When InScAl3Sb5 (indium scandium aluminum antimonide) (Imm2) is calculated with r2SCAN, the hole conductivity effective mass (directional harmonic mean) is 0.419 m0.

When Be2Cd2HgTe5 (beryllium cadmium mercury telluride) (R3m) is calculated with PBEsol, the hole conductivity effective mass (directional harmonic mean) is 0.161 m0, the Hill shear modulus is 18.23 GPa, the modulus of elasticity (Hill average) is 48.30 GPa, the C11 is 67.79 GPa and the C12 is 30.06 GPa.

When BaAlGaB2O7 (R3) is calculated with PBEsol (remark: doubtful), the hole conductivity effective mass (directional harmonic mean) is 5.646 m0.

When Zr2Sn3S4Se6 (P3m1) is calculated with BEEF-vdW, the hole conductivity effective mass (directional harmonic mean) is 0.288 m0.

When Ca4TiSiO8 (Cmmm) is calculated with PBEsol (remark: doubtful), the hole conductivity effective mass (directional harmonic mean) is 1.315 m0.

We ran r2SCAN on BiCa4NTe (Cmcm) and found that its hole conductivity effective mass (directional harmonic mean) is 0.272 m0.

When CsGeAs (P3m1) is calculated with r2SCAN, the hole conductivity effective mass (directional harmonic mean) is 0.250 m0.

When ScAgF4 (P4/mmm) is calculated with r2SCAN+D3(BJ)-ATM (remark: doubtful), the hole conductivity effective mass (directional harmonic mean) is 4.569 m0.